Calculated properties

TASK gives gallium on the arsenic site near the interface of Al₂O₃ on cation-terminated In₀.₅Ga₀.₅As(001) (at a depth of 0.7 Å in In₀.₅Ga₀.₅As from interface 2 with Al₂O₃, bottom In₀.₅Ga₀.₅As(001) face with cation termination, site with bonds to 2 Ga and 2 In) (remark: one site in one model; a metastable level in HSE06; includes a wider rearrangement of the stack; not converged with the cell's size; its depth differs with its charge; the same calculation in HSE06 missed its lab check) an Et − Ev (0/-1), In₀.₅Ga₀.₅As of 0.73 eV.

ωB97M-V/C-PCM//B3LYP-D4 gives the aqueous oxidation of the Si-Si bond of SiF3-SiH3 (a cluster model of silicon) by H2O2 with F⁻ (3 further explicit waters, etchant at 1 mol/L, its parts already together, multistep oxidation) (remark: this method missed its lab check) an overall free-energy barrier ΔG‡ (25 °C, largest climb from the reactants or any earlier minimum) of 67.8 kJ mol⁻¹ and a log10 of the per-bond transition state theory rate in s⁻¹ at 25 °C with 1 M preformed etchant complex of 0.9.

HSE gives P on Si's site next to S on O's site in α-quartz SiO2 (P3221) (charge 0, spin 1/2, about C1 symmetry, nucleus: P with 3 O at 1.59 to 1.63 Å and 1 S at 2.23 Å, part of the defect and with the most spin) (remark: this charge is never the stable one; the isotropic part lacks core polarization) a smallest-magnitude principal value of the ³¹P hyperfine tensor of 2615 MHz, a middle principal phosphorus-31 HFC value by magnitude of 2667 MHz and a ³¹P principal hyperfine coupling constant (largest in magnitude) of 2976 MHz.

r2SCAN + defect scattering theory predicts that Ni on Co's site near Co on Si's site in cubic CoSi₂ (Fm-3m, No. 225) (remark: not checked against measurements) has a dρ_0/dc (c → 0) of 20.9 μΩ cm per at.%.